* Al1 Co1 Ru1 Sc1 (F-43m, no. 216): DFT (r2SCAN) states at the Fermi level 0.92 per eV per atom
* Al1 Fe1 Ga1 Ni1 (F-43m, no. 216): DFT (r2SCAN) magnetic moment 0.00 μB/atom
* Pa2 Pb2 S7 (Imm2, no. 44): DFT (r2SCAN) formation energy -1.34 eV/atom
* Au1 Cr3 O8 (C2/m, no. 12): r²SCAN+U volume 15.3 Å³/atom